First-principles data

PW91 run on NbMoN2 in P-3m1, -1% uniaxial strain along [0001] finished: density of electronic states g(E) within roughly 0.2 eV on either side of the Fermi level = 0.383 states/eV per atom
PBE run on BaHfFe2Si2 in P4mm, tetragonal, -0.8% (100) biaxial strain finished: cell volume per atom = 20.3 Å3/atom